Q: What does G0W0@ωB97X-D3(BJ)//ωB97X-D3(BJ) give for gaseous Hf(NEtMe)2 (name: bis(ethylmethylamido)hafnium) (remark: not checked against measurements)?
A: The binding energy of occupied level 7 (counted from the highest, with levels of like energy grouped) is 12.6 eV, the binding energy of occupied level 8 (counted from the highest, with levels of like energy grouped) is 13.0 eV, the binding energy of occupied level 9 (counted from the highest, with levels of like energy grouped) is 13.9 eV, the binding energy of occupied level 10 (counted from the highest, with levels of like energy grouped) is 13.9 eV, the binding energy of occupied level 11 (counted from the highest, with levels of like energy grouped) is 14.8 eV and the binding energy of occupied level 12 (counted from the highest, with levels of like energy grouped) is 15.6 eV.

Q: What does G0W0@ωB97X-D3(BJ)//ωB97X-D3(BJ) give for gaseous SiCl2(py) (name: dichloro(pyridine)silicon)?
A: The binding energy of occupied level 7 (counted from the highest, with levels of like energy grouped) is 12.7 eV, the binding energy of occupied level 8 (counted from the highest, with levels of like energy grouped) is 12.9 eV, the binding energy of occupied level 9 (counted from the highest, with levels of like energy grouped) is 14.3 eV, the binding energy of occupied level 10 (counted from the highest, with levels of like energy grouped) is 14.9 eV, the binding energy of occupied level 11 (counted from the highest, with levels of like energy grouped) is 15.2 eV and the binding energy of occupied level 12 (counted from the highest, with levels of like energy grouped) is 16.2 eV.

Task: estimate the G0W0@ωB97X-D3(BJ)//ωB97X-D3(BJ) result for gaseous CoFCl (name: chlorofluorocobalt) (remark: not checked against measurements).
Answer: binding energy of occupied level 7 (counted from the highest, with levels of like energy grouped) 14.5 eV, binding energy of occupied level 8 (counted from the highest, with levels of like energy grouped) 14.6 eV, binding energy of occupied level 9 (counted from the highest, with levels of like energy grouped) 15.6 eV, binding energy of occupied level 10 (counted from the highest, with levels of like energy grouped) 16.3 eV, binding energy of occupied level 11 (counted from the highest, with levels of like energy grouped) 17.0 eV and binding energy of occupied level 12 (counted from the highest, with levels of like energy grouped) 24.8 eV

Task: estimate the G0W0@ωB97X-D3(BJ)//ωB97X-D3(BJ) result for gaseous CrCp (name: (cyclopentadienyl)chromium) (remark: not checked against measurements).
Answer: binding energy of occupied level 7 (counted from the highest, with levels of like energy grouped) 12.6 eV, binding energy of occupied level 8 (counted from the highest, with levels of like energy grouped) 13.2 eV, binding energy of occupied level 9 (counted from the highest, with levels of like energy grouped) 17.0 eV, binding energy of occupied level 10 (counted from the highest, with levels of like energy grouped) 17.4 eV, binding energy of occupied level 11 (counted from the highest, with levels of like energy grouped) 21.8 eV and binding energy of occupied level 12 (counted from the highest, with levels of like energy grouped) 26.2 eV

Task: estimate the G0W0@ωB97X-D3(BJ)//ωB97X-D3(BJ) result for gaseous RuCpEt(CO)2 (name: dicarbonyl(cyclopentadienyl)(ethyl)ruthenium) (remark: not checked against measurements).
Answer: binding energy of occupied level 7 (counted from the highest, with levels of like energy grouped) 12.1 eV, binding energy of occupied level 8 (counted from the highest, with levels of like energy grouped) 12.5 eV, binding energy of occupied level 9 (counted from the highest, with levels of like energy grouped) 13.7 eV, binding energy of occupied level 10 (counted from the highest, with levels of like energy grouped) 14.3 eV, binding energy of occupied level 11 (counted from the highest, with levels of like energy grouped) 14.7 eV and binding energy of occupied level 12 (counted from the highest, with levels of like energy grouped) 15.1 eV

Task: estimate the G0W0@ωB97X-D3(BJ)//ωB97X-D3(BJ) result for gaseous GeMe(NH2) (name: amido(methyl)germanium) (remark: not checked against measurements).
Answer: binding energy of occupied level 7 (counted from the highest, with levels of like energy grouped) 22.1 eV and binding energy of occupied level 8 (counted from the highest, with levels of like energy grouped) 26.4 eV

Q: What does G0W0@ωB97X-D3(BJ)//ωB97X-D3(BJ) give for gaseous MoO2(OH)2 (name: dihydroxodioxomolybdenum) (remark: not checked against measurements)?
A: The binding energy of occupied level 7 (counted from the highest, with levels of like energy grouped) is 15.0 eV, the binding energy of occupied level 8 (counted from the highest, with levels of like energy grouped) is 18.0 eV, the binding energy of occupied level 9 (counted from the highest, with levels of like energy grouped) is 28.5 eV and the binding energy of occupied level 10 (counted from the highest, with levels of like energy grouped) is 31.4 eV.

Task: estimate the G0W0@ωB97X-D3(BJ)//ωB97X-D3(BJ) result for gaseous RuO2(OH)2 (name: dihydroxodioxoruthenium) (remark: not checked against measurements).
Answer: binding energy of occupied level 7 (counted from the highest, with levels of like energy grouped) 15.3 eV, binding energy of occupied level 8 (counted from the highest, with levels of like energy grouped) 15.9 eV, binding energy of occupied level 9 (counted from the highest, with levels of like energy grouped) 16.0 eV, binding energy of occupied level 10 (counted from the highest, with levels of like energy grouped) 16.4 eV, binding energy of occupied level 11 (counted from the highest, with levels of like energy grouped) 17.2 eV and binding energy of occupied level 12 (counted from the highest, with levels of like energy grouped) 18.3 eV

Task: estimate the G0W0@ωB97X-D3(BJ)//ωB97X-D3(BJ) result for gaseous iPrOH (name: isopropanol).
Answer: binding energy of occupied level 7 (counted from the highest, with levels of like energy grouped) 15.4 eV, binding energy of occupied level 8 (counted from the highest, with levels of like energy grouped) 15.9 eV, binding energy of occupied level 9 (counted from the highest, with levels of like energy grouped) 17.6 eV and binding energy of occupied level 10 (counted from the highest, with levels of like energy grouped) 19.8 eV

Q: What does G0W0@ωB97X-D3(BJ)//ωB97X-D3(BJ) give for gaseous MoCl(CO)2 (name: dicarbonylchloromolybdenum) (remark: not checked against measurements; a ground state's spin is unsure)?
A: The binding energy of occupied level 7 (counted from the highest, with levels of like energy grouped) is 12.4 eV, the binding energy of occupied level 8 (counted from the highest, with levels of like energy grouped) is 15.2 eV, the binding energy of occupied level 9 (counted from the highest, with levels of like energy grouped) is 15.6 eV, the binding energy of occupied level 10 (counted from the highest, with levels of like energy grouped) is 16.0 eV, the binding energy of occupied level 11 (counted from the highest, with levels of like energy grouped) is 16.5 eV and the binding energy of occupied level 12 (counted from the highest, with levels of like energy grouped) is 19.3 eV.

Task: estimate the G0W0@ωB97X-D3(BJ)//ωB97X-D3(BJ) result for gaseous ZrBr3 (name: zirconium tribromide) (remark: not checked against measurements).
Answer: binding energy of occupied level 7 (counted from the highest, with levels of like energy grouped) 37.9 eV and binding energy of occupied level 8 (counted from the highest, with levels of like energy grouped) 38.5 eV

Task: estimate the G0W0@ωB97X-D3(BJ)//ωB97X-D3(BJ) result for gaseous GeCl3(NEt2) (name: trichloro(diethylamino)germane).
Answer: binding energy of occupied level 7 (counted from the highest, with levels of like energy grouped) 12.9 eV, binding energy of occupied level 8 (counted from the highest, with levels of like energy grouped) 13.4 eV, binding energy of occupied level 9 (counted from the highest, with levels of like energy grouped) 14.0 eV, binding energy of occupied level 10 (counted from the highest, with levels of like energy grouped) 14.0 eV, binding energy of occupied level 11 (counted from the highest, with levels of like energy grouped) 14.1 eV and binding energy of occupied level 12 (counted from the highest, with levels of like energy grouped) 14.9 eV

Q: What does G0W0@ωB97X-D3(BJ)//ωB97X-D3(BJ) give for gaseous Mo(NH2)3 (name: triamidomolybdenum) (remark: not checked against measurements)?
A: The binding energy of occupied level 7 (counted from the highest, with levels of like energy grouped) is 13.4 eV, the binding energy of occupied level 8 (counted from the highest, with levels of like energy grouped) is 15.8 eV and the binding energy of occupied level 9 (counted from the highest, with levels of like energy grouped) is 25.4 eV.

Task: estimate the G0W0@ωB97X-D3(BJ)//ωB97X-D3(BJ) result for gaseous ZrCl2(NMe2)2 (name: dichlorobis(dimethylamido)zirconium) (remark: not checked against measurements).
Answer: binding energy of occupied level 7 (counted from the highest, with levels of like energy grouped) 11.9 eV, binding energy of occupied level 8 (counted from the highest, with levels of like energy grouped) 12.1 eV, binding energy of occupied level 9 (counted from the highest, with levels of like energy grouped) 12.4 eV, binding energy of occupied level 10 (counted from the highest, with levels of like energy grouped) 13.6 eV, binding energy of occupied level 11 (counted from the highest, with levels of like energy grouped) 14.3 eV and binding energy of occupied level 12 (counted from the highest, with levels of like energy grouped) 15.5 eV

Task: estimate the G0W0@ωB97X-D3(BJ)//ωB97X-D3(BJ) result for gaseous SnClI2 (name: chlorodiiodotin) (remark: not checked against measurements).
Answer: binding energy of occupied level 7 (counted from the highest, with levels of like energy grouped) 11.4 eV, binding energy of occupied level 8 (counted from the highest, with levels of like energy grouped) 12.0 eV, binding energy of occupied level 9 (counted from the highest, with levels of like energy grouped) 12.2 eV, binding energy of occupied level 10 (counted from the highest, with levels of like energy grouped) 12.4 eV, binding energy of occupied level 11 (counted from the highest, with levels of like energy grouped) 12.5 eV and binding energy of occupied level 12 (counted from the highest, with levels of like energy grouped) 12.9 eV

Task: estimate the G0W0@ωB97X-D3(BJ)//ωB97X-D3(BJ) result for gaseous SiF(OH) (name: fluoro(hydroxo)silicon) (remark: not checked against measurements).
Answer: binding energy of occupied level 7 (counted from the highest, with levels of like energy grouped) 32.1 eV and binding energy of occupied level 8 (counted from the highest, with levels of like energy grouped) 37.1 eV